Simulation summary

A (010) slab of Sr₅CaZn₆ in No. 65 (thickness t = 8.0 Å) was studied in DFT (r2SCAN), where its workfunction equals 2.72 eV. Within hybrid DFT (HSE06), the (100) surface of HfRuPdGa in I-4m2 (6.3 Å film) is found to have an electronic DOS in a window of about ±0.2 eV centered on the Fermi energy of 0.506 states/eV per atom. Within HISS, a (001) slab of YCuS₂ in No. 19 (thickness t = 6.2 Å) is found to have a calculated smallest direct gap of 3.221 eV. Sb substituting for S in AgCu2TiS4 in I-42m (1 in 16) was studied in DFT (LDA) (remark: doubtful: it includes the strain energy of another functional's geometry), where its ΔE_sub equals 1.51 eV. Within MS-PBEl, a Ga_Zn center in Mg₂HgZnTe₄ in No. 115 (site fraction 1/4) (remark: doubtful: the moment doesn't fit the electron count, so bands are partly filled on this k-mesh) is found to have a total spin magnetic moment of the cell of 0.500 μB and a maximum site-projected spin moment of 0.124 μB. A neutral V_Ca center in Na₃Ca₂TaO₆ in No. 70 (24-site supercell) was studied in hybrid DFT (HSE06), where its calculated max. energy gap near E_F equals 3.446 eV, its calculated occupied-unoccupied gap equals 1.582 eV, its total spin magnetic moment of the cell equals 2 μB and its maximum site-projected spin moment equals 0.569 μB. A (001) slab of NiSb₂ in No. 205 (thickness t = 12.4 Å) was studied in hybrid DFT (HSE06), where its calculated band-gap energy equals 0.00 eV. RbCo₂Se₂ in No. 139 was studied in DFT (r2SCAN) (remark: doubtful: it relaxed to a cell whose proportions differ from the given one's by over 8%), where its magnetic moment equals 0.99 μB/atom. Within DFT (r2SCAN), a Se_S center (site 2 of 4) in Ag₂ZnSiS₄ in No. 7 (site fraction 1/16) is found to have a lattice constant a of 6.450 angstrom, a lattice parameter b of 6.565 angstrom, a c of 10.22 angstrom, an average bond length at the dopant site (4 nearest neighbors) of 2.516 angstrom and a relative change in volume per atom of 0.888 %. Within MACE-MPA-0 (machine-learned potential), a (11-20) slab of CuCoS₂ in No. 166 (thickness t = 14.9 Å) is found to have a surface energy of 0.69 J/m². GaAl3N2Sb2 in Cmm2 was studied in DFT (LDA), where its electronic DOS in a window of about ±0.4 eV centered on the Fermi energy equals 0.220 states/eV per atom. Within optB88-vdW, Sc₃CoIn₂ in No. 123 is found to have an electronic DOS in a window of about ±0.4 eV centered on the Fermi energy of 0.704 states/eV per atom and a maximum site-projected spin moment of 0.555 μB. Fe3CoNi in P4mm was studied in DFT (PBEsol), where its ΔE_f equals 0.04 eV per atom. A (10-10) slab of HfZr₂ in No. 191 (thickness t = 12.9 Å) was studied in hybrid DFT (HSE06), where its electronic DOS in a window of about ±0.2 eV centered on the Fermi energy equals 0.666 states/eV per atom. Within DFT (r2SCAN), a (101) slab of ScMn₂Ga₄ in No. 139 (thickness t = 7.9 Å) is found to have a workfunction of 4.58 eV. Pt₂Co₅Cu in No. 65 was studied in MACE-MPA-0 (machine-learned potential), where its G_VRH equals 99.30 GPa, its isotropic Young's modulus in the Voigt–Reuss–Hill (VRH) scheme equals 256.3 GPa, its highest Γ-point phonon frequency of the simulation cell equals 242.2 cm-1, its mixing energy relative to PtCu₃ and PtCo₃ in the I4/mmm structure equals 42.29 meV atom⁻¹, its isotropic Poisson ratio (VRH) equals 0.290 and its polycrystalline P-wave velocity equals 5.177 km s⁻¹. Within DFT (LDA), a (110) slab of CrNiN₂ in No. 122 (thickness t = 4.5 Å) is found to have a workfunction of 4.97 eV. Mo substituting for Ta (next to 12 Co and 4 Ta) in Ta3NbCo8 in P-4m2 (1 in 6) was studied in r2SCAN+rVV10, where its ΔE_sub equals 0.38 eV. TaFe₄Al₃ in No. 123 was studied in PBEsol+DMFT, where its largest long-lived d-shell local moment in the paramagnetic state equals 0.909 μB, its largest instantaneous d-shell moment m_inst equals 1.871 μB and its quasiparticle mass renormalisation equals 2.108. Within MS-B86bl, a neutral V_Cu center in Pt₂Cu₂Al in No. 166 (35-atom supercell, referenced to the pure elements) (remark: doubtful: it includes the strain energy of another functional's geometry) is found to have a formation energy of 1.27 eV. A two-dimensional crystal of Hf₂ZrTiSe₈ in No. 10 (number of layers: 1) was studied in HISS+SOC, where its calculated smallest direct gap equals 1.012 eV. Within DFT (r2SCAN), a (100) slab of TaCo₅ in No. 65 (thickness t = 7.1 Å) is found to have a magnetic moment of 1.21 μB/atom. A (11-20) slab of FeCo₃Pd₂ in No. 156 (thickness t = 6.5 Å) was studied in DFT (PBEsol), where its surface energy equals 2.22 J/m². Ba2CoN2 in I4/mmm was studied in hybrid DFT (HSE06), where its calculated band-gap energy equals 0.00 eV. Within r2SCANh, a neutral V_Nb center in Sr₂LaNbN₄ in No. 31 (32-site supercell) is found to have a calculated max. energy gap near E_F of 1.109 eV, a calculated occupied-unoccupied gap of 1.109 eV and a total spin magnetic moment of the cell of 5 μB. A Mn_Nb center in LiNbO₂ in No. 194 (site fraction 1/8) was studied in TM, where its calculated occupied-unoccupied gap equals 0.141 eV. Within hybrid DFT (HSE06), the (11-20) surface of Mg4Pt2GaGe in P-6m2 (8.7 Å film) is found to have an electronic DOS in a window of about ±0.2 eV centered on the Fermi energy of 0.288 states/eV per atom. Within hybrid DFT (HSE06), a (010) slab of BaMg₅Ga₂ in No. 71 (thickness t = 12.2 Å) (remark: doubtful: it includes the strain energy of another functional's geometry) is found to have a surface energy of 0.70 J/m². SrCuCo₂F₈ in No. 65 was studied in DFT (r2SCAN) (remark: doubtful), where its calculated band-gap energy equals 0.32 eV. Li₂PdBr₆ in No. 162 was studied in rVV10, where its C33 equals 26.40 GPa, its C44 equals 1.13 GPa and its isotropic Poisson ratio (VRH) equals 0.356. A (110) slab of YbPb in No. 123 (thickness t = 12.5 Å) was studied in hybrid DFT (HSE06) (remark: doubtful), where its electronic DOS in a window of about ±0.2 eV centered on the Fermi energy equals 0.413 states/eV per atom. A (100) slab of U₂TlSe₆ in No. 71 (thickness t = 7.8 Å) was studied in SevenNet-0 (machine-learned potential), where its surface energy equals 0.59 J/m².